r²SCAN+rVV10 predicts that a Si atom (bonded to 4 F, and to O of the surface) of intact adsorbed SiF4 on F-terminated monoclinic HfO2(001) (7.6 bridging F/nm²) (areal coverage of 0.95 per square nanometer) (remark: one of several forms of this termination; the surface is metastable, as it has a lower form; at best metastable, as a reacted form is lower) has a shortest bond length Si-F of 1.57 Å, a longest bond length Si-F of 1.83 Å, a bond length Si-O (to the surface) of 1.66 Å and a height above the adsorbate-free surface's top heavy atom of 1.2 Å.